Simulation summary

Task: estimate the r²SCAN on HSE06 geometries result for O_P–V_Ga in zinc-blende GaP (charge -1, spin 1/2, about C1 symmetry, nucleus: O with 3 Ga at 1.99 Å, part of the defect, 4.23 Å from the atom with the most spin) (remark: in a test radical the isotropic part was over 25% off the all-electron value).
Answer: isotropic part of the ¹⁷O hyperfine tensor 0.06 MHz and ¹⁷O dipolar hyperfine coupling T (A∥ = a_iso + 2T) -0.26 MHz

Task: estimate the HISS result for the point defect S_O in ordered Hf₀.₅Zr₀.₅O₂ (space group Pc, monoclinic) (on the O site with 2 Hf + 1 Zr neighbours at a mean 2.11 Å, net spin 0 μB at charge +2 and 1 μB at charge +1, in a metastable form at charge +1) (remark: a lower electronic state was found; one charge is never the lowest (negative U); such values missed their lab check).
Answer: lattice relaxation energy in charge state +2, starting from the relaxed structure of charge state +1 3.12 eV and lattice relaxation energy in charge state +1, starting from the relaxed structure of charge state +2 3.04 eV

Q: What does RPBE//rev-vdW-DF2 give for the reaction SiCl* → Cl* + Si* on Ru/Si-terminated CsCl-type RuSi(110) precovered with 6.2 P per nm² (0.97 nm² cell) (remark: the barrier may be too high, as the path starts above the reactants' lowest state; the surface itself rearranges)?
A: The transition-state energy relative to the adsorbed reactant is 0.82 eV and the transition-state destabilisation relative to the clean surface, both energies referenced to the gas (positive = less stable) is 0.44 eV.

Task: estimate the LAK with a full core hole on r²SCAN geometries result for an O atom (neighbours Ga at 1.86 Å (which has 4 O), Ga at 1.88 Å (4 O), Ga at 1.96 Å (3 O); 2.9 Å from the defect) at an O vacancy (charge 0; the missing O was bonded to 3 Ga; nearest metals Ga at 1.4 Å, Ga at 1.5 Å, Ga at 2.3 Å, Ga at 2.7 Å and Ga at 3.4 Å) in amorphous indium gallium oxide with an atomic In:Ga ratio of 1:5 (remark: such values missed their lab check; a learned potential made the glass; includes a lasting rearrangement of the glass).
Answer: change in oxygen K-edge X-ray absorption onset energy from that of the same atom without the defect 0.03 eV and shift in the center of gravity of the O K-edge absorption relative to the same atom without the defect -0.16 eV

Task: estimate the PBEsol on HSE06 geometries result for B_Ga–Fe_Ga in wurtzite GaN (charge +1, spin 3, about C1 symmetry, nucleus: Ga with 4 N at 1.94 to 1.96 Å, 3.18 Å from the atom with the most spin) (remark: a state with opposed spins is lower; not HSE06's ground state).
Answer: CQ(⁶⁹Ga) 5.91 MHz and atomic spin population (Voronoi partitioning) 0.014 electrons

Q: What does ωB97X-D3(BJ) give for the gas-phase addition of HI to OsO₄ to form OsO₃(OH)I?
A: The r_H–I (broken bond, product geometry) is 2.47 Å, the residual H···I Mayer bond order in the product after cleavage of that bond is 0.05, the product Os-I bond length (bond formed by the reaction) is 2.75 Å, the MBO of the newly formed Os–I bond in the product is 0.79, the product H-O bond length (bond formed by the reaction) is 0.97 Å and the MBO of the newly formed H–O bond in the product is 0.94.

Task: estimate the HSE result for the point defect Mg_Hf in ferroelectric orthorhombic HfO₂ (charge -1, spin 1/2, about C1 symmetry, nucleus: O with 3 Hf at 2.05 to 2.15 Å, 2.76 Å from the atom with the most spin) (remark: this charge is never the stable one; the electron may be partly the host's own).
Answer: principal component of A(¹⁷O) with the smallest absolute value -1.04 MHz, intermediate-magnitude principal value of the ¹⁷O hyperfine tensor -1.14 MHz, ¹⁷O A-tensor eigenvalue of largest magnitude -14.1 MHz and core correction A1c to the ¹⁷O Fermi-contact hyperfine coupling 3.36 MHz

Task: estimate the HSE06 ΔSCF on r²SCAN+rVV10 geometries result for an As atom (bonded to 3 H, and to In of the surface) of intact adsorbed AsH3 on clean InP(110) surface (coverage 0.68 per nm²) (remark: not checked against measurements).
Answer: shift in As 3d5/2 core ionisation energy relative to arsenic attached to 3 H in AsH₃ gas -0.76 eV

Q: What does HSE give for a regular Si atom (as a self-trapping site) near the interface of La-doped HfO2/SiO2 on Si(001) (0.6 Å into the amorphous HfO2 from interface 2, the first interface of SiO2 with HfO2, at a site bonded to 4 O) (remark: one site in one model)?
A: The net spin polarization N↑ − N↓ in charge state 0 is 0.00 μB.

Q: What does HSE06+D3(BJ) give for the F-decorated V_O near the interface between amorphous Al₂O₃ and monolayer MoS₂ (1.5 Å into the amorphous Al2O3 from interface 1) (remark: one site in one model)?
A: The net spin polarization N↑ − N↓ in charge state +1 is 0.00 μB, the shortest bond length of the F atom, to Al, charge state +1 is 1.795 Å and the IAO charge of the F atom, charge state +1 is -0.51 e.

Task: estimate the r²SCAN+rVV10 result for Fe_3 on clean TaC(100) (lowest heaped or upright form).
Answer: shortest Fe-Fe bond length in the cluster 2.28 Å, nearest-neighbour distance to surface C 2.03 Å, overall charge state of the cluster from Bader charge analysis 0.29 e, Hirshfeld-partitioned net spin moment on the supported cluster 8.7 μB and E_adh, frozen free-cluster reference (positive = bound) 4.85 eV

Q: What does HSE give for a Si dangling bond (backed by two O and one Si) with added F near the interface of SiO2 on Si(001) (model 2) (0.9 Å into the amorphous SiO2 from interface 1) (remark: one site in one model; shallow levels aren't counted; a lower structure may be missing)?
A: The stable charge state throughout the Si band gap is 0.00 e.

Q: What does r²SCAN give for a Ga atom (bonded to 4 O; 2.94 Å from the defect) at interstitial H (charge -1; as H on metal; nearest metals Zn at 1.6 Å, In at 2.4 Å, Ga at 2.9 Å, In at 3.0 Å and In at 3.0 Å) in In-Ga-Zn oxide (amorphous, 4:1:1 metal atomic ratio) (remark: such values missed their lab check; a learned potential made the glass; usually not the lowest form at this charge)?
A: The ⁷¹Ga QCC (C_Q) is 32.3 MHz and the EFG asymmetry parameter η is 0.32.

Task: estimate the r²SCAN+rVV10 result for the band of the torsion of OH bonded to Si (one mode per cell) at the reacting site before the step O-HfBr3* + NH3 → O-HfBr2(NH2)* + HBr (earlier: HfBr4 binds at O-H and loses Br as HBr) on α-cristobalite SiO2(101) with 4.9 single silanols per nm² (1.6 nm² cell) (remark: such values missed their lab check in r2SCAN+rVV10).
Answer: ω_harm 489 cm⁻¹ and ν̃_harm with H replaced by ²H 351 cm⁻¹

Task: estimate the HSE result for Al_Si–B_Si in Si₂N₂O (space group Cmc2₁, orthorhombic) (charge 0, spin 1, about C1 symmetry, nucleus: B with 1 O at 1.44 Å and 3 N at 1.54 to 1.66 Å, part of the defect, 1.58 Å from the atom with the most spin) (remark: in a test radical the isotropic part was over 25% off the all-electron value).
Answer: smallest-magnitude ¹¹B A-tensor principal component -14.6 MHz, ¹¹B principal hyperfine component A2 (intermediate in magnitude) -17.0 MHz, ¹¹B hyperfine tensor eigenvalue of largest magnitude -18.4 MHz and core spin-polarisation contribution to the ¹¹B Fermi contact term 1.85 MHz

Q: What does LAK on r²SCAN geometries give for an O atom (bonded to 2 In and 2 Zn; 2.69 Å from the defect) at an O vacancy (charge +2; the missing O was bonded to 1 In and 3 Zn; nearest metals Zn at 2.3 Å, In at 2.4 Å, Zn at 2.8 Å, Zn at 2.9 Å and Zn at 3.0 Å) in amorphous indium zinc oxide with an atomic In:Zn ratio of 1:2 (remark: such values missed their lab check; a learned potential made the glass)?
A: The C_Q (e²qQ/h) of ¹⁷O is -2.53 MHz.